Mg1 Pb1 Se1 Te1 (space group P3m1) was studied in revTPSS, where its mean electron effective mass equals 0.43 m_e.
ordered In$_{0.75}$Al$_{0.25}$N (space group Pm) was studied in HSE06@PBE, where its calculated smallest direct gap equals 1.241 eV.
Within PET-OMat-S (machine-learned potential), L12 NiAu$_3$ is found to have a volume of 16 Å³/atom.
Within GGA-PBEsol, LaCl3 (space group P63/m) (on the lattice of LaBr3) is found to have a calculated band gap of 3.3 eV. In experiments on LaCl3 (hexagonal, P63/m), the band gap is 7.0 eV (single crystal, Ce-doped).